DFT results

Compound	Symmetry	System	Theory	Remark	Result
FeRbS2O8	P-3	neutral sulfur-site vacancy, cell size N_atoms = 36	DD-PBE0	not the ground state	calculated max. energy gap near E_F 3.876 eV; calculated energy separation between the highest filled and lowest empty states 3.876 eV; cell spin magnetic moment 15 μ_B; largest local spin magnetic moment μ_spin 4.250 μ_B
ordered Sc0.75Ga0.25N	C2/m	neutral nitrogen-site vacancy (next to 2 Ga and 4 Sc), relative to the pure elements, supercell of 32 atoms	PET-OMat-S (machine-learned potential)	-	defect formation enthalpy ΔH_f 2.9 eV
Y3Cu2Au	P4/mmm	-	HSE06	-	density of electronic states g(E) within roughly 0.4 eV on either side of the Fermi level 0.520 states/eV per atom
NbTaHfC3	P3m1	silicon substituting for carbon (site 5 of 6), substituted fraction x = 1/24	HSEsol	-	density of electronic states g(E) within roughly 0.4 eV on either side of the Fermi level 0.252 states/eV per atom
Hf3ZrSe6Te2	P2/m	neutral Hf-on-Te antisite, 24-atom cell	rev-vdW-DF2	-	density of electronic states g(E) within roughly 0.4 eV on either side of the Fermi level 0.414 states/eV per atom
ordered W1.5Mo0.5Cr(110) surface	P4/mmm	8.6 Å thick film	HSE06	-	work function φ 4.9 eV
VLaN2(10-10) surface	P3121	11.2 Å thick film	HSE06	-	calculated bandgap 0.0 eV
SnZrO4(100) surface	I-4m2	9.9 Å thick film	TASK	-	calculated minimum vertical band gap 3.970 eV
ordered In0.5Al0.5S(110) surface	C2/m	5.1 Å thick film	HSE06	doubtful: it includes the strain energy of another functional's geometry	surface formation energy 0.1 J/m^2
PdAuSn4	P4/mmm	Cd substituting for Sn, 25% Cd	LDA	-	density of electronic states g(E) within roughly 0.4 eV on either side of the Fermi level 0.376 states/eV per atom
gold	Im-3m	niobium substitutional, substituted fraction x = 1/32	mBEEF	-	density of electronic states g(E) within roughly 0.4 eV on either side of the Fermi level 0.335 states/eV per atom
MnZrGe2	P4/nmm	molybdenum substituting for manganese, substituted fraction x = 1/8	PBEsol	-	energy of substitution 0.4 eV
IrPtGe4	I41/amd	(110) surface, 8.4 Å film	PBEsol	-	calculated bandgap 0.0 eV
palladium silicide(100) surface	P4/nmm	7.4 Å thick film	LDA	-	density of electronic states g(E) within roughly 0.2 eV on either side of the Fermi level 0.348 states/eV per atom
Mn7Nb6(10-11) surface	R-3m	12.4 Å thick film	PBEsol	-	density of electronic states g(E) within roughly 0.2 eV on either side of the Fermi level 1.363 states/eV per atom; near-E_F spin polarization 3.54 %; largest local spin magnetic moment μ_spin 3.188 μ_B
Y6SiTe3S2	C2/m	neutral Y vacancy (site 2 of 2), 36-atom cell	HSE06	-	density of electronic states g(E) within roughly 0.4 eV on either side of the Fermi level 0.313 states/eV per atom
HfAu3NaTe4	P-43m	-	r2SCAN	-	lattice parameter along the a axis 6.534 Å
CoTeBr	C2/m	2D sheet, N = 2 layers	r2SCAN+rVV10	-	energy of cleavage 0.3 J/m^2
MoCr4V4	Cm	-	SevenNet-l3i5 (machine-learned potential)	-	V/N 13 Å³ per atom
In4CuNi	-	slab model of the (101) surface, approx. thickness: 7 Å, orientation: {111} (parent cubic basis), substitution: Sn for outermost In	HISS	-	work function φ 4.5 eV
AuSr4N2I	R-3m	neutral strontium-site vacancy (site 2 of 2), relative to the pure elements, supercell of 32 atoms	HSE06	doubtful: it includes the strain energy of another functional's geometry	defect formation enthalpy ΔH_f 3.9 eV
Au7Pd5(100) surface	C2/m	6.4 Å thick film	r2SCAN+SOC	-	work function φ 5.1 eV
Pt7Ag5	Pmm2	Au substituting for Pt (site 1 of 5), 1 in 21	MACE-MPA-0 (machine-learned potential)	-	energy of substitution 0.0 eV
GaPt2Mg	P63/mmc	neutral magnesium-site vacancy, cell size N_atoms = 32	r2SCAN	-	density of electronic states g(E) within roughly 0.4 eV on either side of the Fermi level 0.384 states/eV per atom